compound & symmetry & case & theory & result \\
\hline
SrLa2AlC & P4/mmm & - & HSE06 hybrid DFT & c33 90.93 GPa; c44 29.24 GPa; Poisson's ratio νH in the Hill approximation 0.265; aggregate compressional wave velocity VP 4.290 km s⁻¹; polycrystalline shear wave velocity 2.425 km s⁻¹; Debye temperature derived from elastic moduli 261.2 K \\
Ruddlesden-Popper Sr2TiO4 & I4/mmm & +0.75% shear strain between [001] and [110] & rigid-ion Morse (force field) & energy relative to the unstrained structure 0.119 meV per atom; shear stress τ 0.384 GPa \\
ordered HgSe0.5Te0.5 & R3m, No. 160 & - & rVV10 & softest optical mode frequency at q = 0 (negative if unstable) -41.32 cm^-1 \\
ordered Hf3Te0.5Se1.5 & Amm2, No. 38 & - & HSE06+D3(BJ) & computed band gap 0.00 eV \\